Calculated properties

At the r²SCAN level, Y4Ga2SnGe3 (space group Cm) shows an energy of formation of -0.77 eV/atom.
According to HSE06, HfZrO (space group P3m1) (remark: doubtful: it includes the strain energy of another functional's geometry) has an energy of formation of -1.86 eV/atom.
According to r²SCAN, Ag4In4Te7Se (space group P1) has an energy of formation of -0.36 eV/atom.
According to PBEsol, Sc2InN3 (space group Pmmn) has an energy of formation of -1.29 eV/atom.
At the LDA level, a sheet of HfZr2S3Te3 (space group P1) (1 layer) (remark: doubtful: it includes the strain energy of another functional's geometry) shows an energy of formation of -1.18 eV/atom.
At the PBEsol level, Mg2Mo4Ni5Rh (space group I4/mmm) shows an energy of formation of -0.07 eV/atom.
At the r²SCAN level, Ti2RuAl3 (space group P6_3/mmc) shows an energy of formation of -0.55 eV/atom.
According to AM05, TaV2Ni6Zn3 (space group Cmmm) (remark: doubtful: it includes the strain energy of another functional's geometry) has an energy of formation of -0.26 eV/atom.